TaNb3V2C6 (space group C2/m), (100) surface, 9.2 Å film by DFT (r2SCAN) (remark: doubtful: it includes the strain energy of another functional's geometry) => surface energy γ 3.08 J m-2
Bi2Sb2SeTe5, 2D slab by DFT (PBE) => lattice parameter along the a axis 4.327 Å, cell length b 7.494 Å, mean distance to the closest neighbouring atom 3.053 Å, vertical height h between the lowest and highest atoms 7.487 Å, average bond length from Te to its 3 closest atoms 3.068 Å
K5Cl4I (space group C2/m), neutral Cl vacancy (site 2 of 2), 30-atom cell by DFT (r2SCAN) => average outward displacement of the defect's nearest neighbors 0.034 Å, largest displacement magnitude among host-lattice atoms 0.036 Å
hexagonal Na3Sb (space group No. 194), neutral V_Sb center, 24-site supercell by DFT (PBE) (remark: doubtful: the moment doesn't fit the electron count, so bands are partly filled on this k-mesh) => total magnetic moment per cell 0.504 μB, largest atomic spin magnetic moment 0.006 μB
Bi2Sb2Se3Te3 (space group No. 6) by r²SCAN+D3(BJ) => calculated lowest direct band-gap energy E_dir 0.262 eV
ordered CdSe0.5S0.5 (space group No. 115), neutral V_S center, 32 atoms per supercell, pure elements as reference by WC (remark: doubtful: it includes the strain energy of another functional's geometry) => defect formation enthalpy ΔH_f 2.89 eV
SnPtSe4, 2D slab by TPSS => ionisation energy 5.51 eV
TiGaCl6 (space group No. 146), 2D slab, 2-layer slab by hybrid DFT (HSE06) => largest atomic spin magnetic moment 0.808 μB
NbMoTe4 (space group No. 187), neutral Te_i center, 24 atoms per supercell, pure elements as reference by PET-OMAD-S (machine-learned potential) (remark: doubtful: it includes the strain energy of another functional's geometry) => defect formation enthalpy ΔH_f 1.95 eV
NbFeCoSi (space group No. 216) by MACE-MPA-0 (machine-learned potential) => lowest optical phonon frequency at Γ (imaginary shown as negative) 195.6 cm-1
TaGeSi (space group No. 153), (0001) surface plane, 6.6 Å thick by DFT (PBE) => D(E) averaged from about 0.2 eV below to about 0.2 eV above E_F 0.766 states/eV per atom
Ag2Se (space group Cmcm), (100) surface, 4.5 Å film by HSE06@PBE => conduction band minimum below the vacuum level 3.47 eV